Q: What does r²SCAN give for cubic PtCuBe2(110) (Fm-3m)?
A: The work function is 5.0 eV.

Task: estimate the r²SCAN result for hexagonal MnGe(20-21) (P6_3/mmc).
Answer: work function 4.4 eV

Q: What does GGA-PBEsol give for tetragonal Pt5Cu(116) (I4/mmm)?
A: The work function is 5.6 eV.

Task: estimate the r²SCAN result for the (60-1) surface of Fe8Ga (C2/m).
Answer: work function 4.8 eV

Task: estimate the r²SCAN result for hexagonal Zr3Ta2Si3C(10-10) (P6_3/mcm).
Answer: work function 4.8 eV

Q: What does r²SCAN+rVV10 give for the (21-30) surface of CsW3Te3 (P63/m)?
A: The work function is 3.2 eV.

Task: estimate the r²SCAN result for tetragonal TiV2Mn2(001) (I4/mmm).
Answer: work function 3.4 eV

Task: estimate the r²SCAN result for orthorhombic Zr4MoRuC2N2(001) (Pmma).
Answer: work function 2.0 eV

Q: What does GGA-PBEsol give for tetragonal TiV5W3Ag(001) (P4/nmm)?
A: The work function is 4.3 eV.

Q: What does r²SCAN give for orthorhombic CaYPt(101) (Pnma)?
A: The work function is 3.0 eV.

Task: estimate the r²SCAN result for tetragonal SrPd2As2(001) (P4/mmm).
Answer: work function 2.5 eV

Task: estimate the r²SCAN result for orthorhombic YHf2WRe5(010) (C222_1).
Answer: work function 3.7 eV

Task: estimate the r²SCAN+rVV10 result for orthorhombic AcCdSbSe(103) (Pmmn).
Answer: work function 3.6 eV

Task: estimate the r²SCAN result for the (010) surface of LuScMg4Rh4 (Cmmm).
Answer: work function 3.1 eV

Task: estimate the r²SCAN result for cubic Ta3Ga2N(210) (P4_132).
Answer: work function 4.1 eV

Task: estimate the r²SCAN+U+rVV10 result for monoclinic Cu7O8(100) (C2/m).
Answer: work function 6.5 eV